First-principles data

## 3C-CSi, Ag_Si, 3C polytype, charge -1, spin 1, about C3v symmetry, nucleus: Si with 4 C at 1.84 to 1.90 Å, 1.84 Å from the atom with the most spin, mean of 6 alike
HSE results
remark: the isotropic part lacks core polarization
²⁹Si A-tensor principal component of least magnitude: 7.44 MHz
²⁹Si A-tensor principal component of second-largest magnitude: 8.18 MHz
²⁹Si principal hyperfine coupling constant of largest magnitude: 8.52 MHz

## diamond cubic Si (Fd-3m), W on Si's site, charge -1, spin 1/2, about D2d symmetry, nucleus: Si with 4 Si at 2.35 to 2.36 Å, 3.88 Å from the atom with the most spin, mean of 8 alike
HSE results
remark: the isotropic part lacks core polarization
²⁹Si A-tensor principal component of least magnitude: -0.04 MHz
²⁹Si A-tensor principal component of second-largest magnitude: -0.09 MHz
²⁹Si principal hyperfine coupling constant of largest magnitude: -2.51 MHz